ZnTiN2 [I-42d, No. 122] was studied in PBEsol+DMFT, where its largest screened d-shell local moment in the paramagnetic phase equals 0.000 μB and its largest instantaneous d-shell moment m_inst equals 1.339 μB.
CaFe2Si2 [I4/mmm, No. 139] ([100] axis strained by +2%, remaining dimensions unchanged) was studied in PBEsol+DMFT, where its largest screened d-shell local moment in the paramagnetic phase equals 1.200 μB, its largest instantaneous d-shell moment m_inst equals 2.039 μB and its ratio of the quasiparticle effective mass to the band mass equals 2.628.
Pd5AgSe [P4/mmm, No. 123] was studied in PBEsol+DMFT, where its largest screened d-shell local moment in the paramagnetic phase equals 0.026 μB, its largest instantaneous d-shell moment m_inst equals 0.712 μB and its ratio of the quasiparticle effective mass to the band mass equals 1.066.
Within PBEsol+DMFT, Sr2RuH6 [Fm-3m] is found to have a largest screened d-shell local moment in the paramagnetic phase of 0.044 μB and a largest instantaneous d-shell moment m_inst of 1.187 μB.
Within PBEsol+DMFT, Co4GeSi [P4/mmm] is found to have a largest screened d-shell local moment in the paramagnetic phase of 0.313 μB, a largest instantaneous d-shell moment m_inst of 1.406 μB and a ratio of the quasiparticle effective mass to the band mass of 1.611.
Within PBEsol+DMFT, TiHgSe2 [R3m, No. 160] (constrained to the ZrHgSe2 lattice) is found to have a largest screened d-shell local moment in the paramagnetic phase of 0.050 μB and a largest instantaneous d-shell moment m_inst of 1.457 μB.
η-Mn3N2 [I4/mmm] was studied in PBEsol+DMFT, where its largest screened d-shell local moment in the paramagnetic phase equals 4.196 μB and its largest instantaneous d-shell moment m_inst equals 4.301 μB.
TiZnSb [P4/nmm, No. 129] was studied in PBEsol+DMFT, where its largest screened d-shell local moment in the paramagnetic phase equals 0.379 μB, its largest instantaneous d-shell moment m_inst equals 1.704 μB and its ratio of the quasiparticle effective mass to the band mass equals 1.298.
Within PBEsol+DMFT, HfMo2PtS8 [C2/m, No. 12] is found to have a largest screened d-shell local moment in the paramagnetic phase of 0.417 μB, a largest instantaneous d-shell moment m_inst of 1.840 μB and a ratio of the quasiparticle effective mass to the band mass of 1.255.
Within PBEsol+DMFT, NbAuAl [P-6m2] (on the lattice of HfAuAl) is found to have a largest screened d-shell local moment in the paramagnetic phase of 0.227 μB, a largest instantaneous d-shell moment m_inst of 1.824 μB and a ratio of the quasiparticle effective mass to the band mass of 1.198.
Within PBEsol+DMFT, CoSnCl5F [P1, No. 1] (external pressure of 0.5 GPa) is found to have a largest screened d-shell local moment in the paramagnetic phase of 2.966 μB and a largest instantaneous d-shell moment m_inst of 2.977 μB.
In4Co4BiSb3 [P-43m, No. 215] (uniaxially strained by -1% along [110]) was studied in PBEsol+DMFT, where its largest screened d-shell local moment in the paramagnetic phase equals 0.174 μB, its largest instantaneous d-shell moment m_inst equals 1.349 μB and its ratio of the quasiparticle effective mass to the band mass equals 1.298.
Within PBEsol+DMFT, NbSe2 [P63/mmc] (on the lattice of CuSe2) is found to have a largest screened d-shell local moment in the paramagnetic phase of 0.605 μB, a largest instantaneous d-shell moment m_inst of 1.847 μB and a ratio of the quasiparticle effective mass to the band mass of 1.435.
Zr2CoSi2 [Immm, No. 71] was studied in PBEsol+DMFT, where its largest screened d-shell local moment in the paramagnetic phase equals 0.152 μB, its largest instantaneous d-shell moment m_inst equals 1.411 μB and its ratio of the quasiparticle effective mass to the band mass equals 1.171.
Mg3Mn2HgS6 [P3m1, No. 156] was studied in PBEsol+DMFT (remark: not the ground state), where its largest screened d-shell local moment in the paramagnetic phase equals 4.806 μB and its largest instantaneous d-shell moment m_inst equals 4.826 μB.
RhSbS [P213] was studied in PBEsol+DMFT, where its largest screened d-shell local moment in the paramagnetic phase equals 0.000 μB and its largest instantaneous d-shell moment m_inst equals 1.162 μB.
NbW [Fd-3m, No. 227] (uniaxially strained by -3% along [001]) was studied in PBEsol+DMFT, where its largest screened d-shell local moment in the paramagnetic phase equals 0.082 μB, its largest instantaneous d-shell moment m_inst equals 1.709 μB and its ratio of the quasiparticle effective mass to the band mass equals 1.052.
Within PBEsol+DMFT, Sc2NiAl [Pmm2] is found to have a largest screened d-shell local moment in the paramagnetic phase of 0.057 μB, a largest instantaneous d-shell moment m_inst of 1.034 μB and a ratio of the quasiparticle effective mass to the band mass of 1.110.
MgY2Rh2 [Immm, No. 71] (external pressure of 3 GPa) was studied in PBEsol+DMFT, where its largest screened d-shell local moment in the paramagnetic phase equals 0.025 μB, its largest instantaneous d-shell moment m_inst equals 1.123 μB and its ratio of the quasiparticle effective mass to the band mass equals 1.031.
Within PBEsol+DMFT, LiScNiSi [F-43m, No. 216] is found to have a largest screened d-shell local moment in the paramagnetic phase of 0.017 μB and a largest instantaneous d-shell moment m_inst of 0.997 μB.
Within PBEsol+DMFT, Ti2InN [R-3m] is found to have a largest screened d-shell local moment in the paramagnetic phase of 0.147 μB, a largest instantaneous d-shell moment m_inst of 1.563 μB and a ratio of the quasiparticle effective mass to the band mass of 1.234.
Within PBEsol+DMFT, MgFePt2 [P4/mmm, No. 123] is found to have a largest screened d-shell local moment in the paramagnetic phase of 2.794 μB and a largest instantaneous d-shell moment m_inst of 2.948 μB.
Pd2CoNi [C2/m] was studied in PBEsol+DMFT, where its largest screened d-shell local moment in the paramagnetic phase equals 1.885 μB and its largest instantaneous d-shell moment m_inst equals 1.982 μB.
NbB [P2_1/m, No. 11] was studied in PBEsol+DMFT, where its largest screened d-shell local moment in the paramagnetic phase equals 0.000 μB, its largest instantaneous d-shell moment m_inst equals 1.683 μB and its ratio of the quasiparticle effective mass to the band mass equals 1.069.